DFT results

compound	system	functional	remark	result
amorphous In-Ga-Zn oxide (In:Ga:Zn = 5:1:3)	O atom (bonded to 2 In, 1 Ga and 1 Zn; 3.23 Å from the defect) at interstitial H (charge -1; as H on metal; nearest metals In at 1.8 Å, In at 1.9 Å, Zn at 2.8 Å, Ga at 2.9 Å and Zn at 3.2 Å)	DFT (r2SCAN)	such values missed their lab check; a learned potential made the glass; usually not the lowest form at this charge	quadrupole coupling C_Q of ¹⁷O 2.34 MHz; field-gradient asymmetry η 0.26
a-InGaZnO (In:Ga:Zn = 2:3:1)	O atom (bonded to 1 In, 2 Ga and 1 Zn; 2.90 Å from the defect) at interstitial H (charge -1; as H on metal; nearest metals In at 1.8 Å, In at 2.1 Å, Ga at 2.7 Å, Ga at 2.8 Å and In at 3.2 Å)	HSE06 on r2SCAN geometries	such values missed their lab check; a learned potential made the glass; the structure isn't a minimum in HSE06; usually not the lowest form at this charge; includes a lasting rearrangement of the glass; the sign means little, as η is near 1	quadrupole coupling C_Q of ¹⁷O -2.69 MHz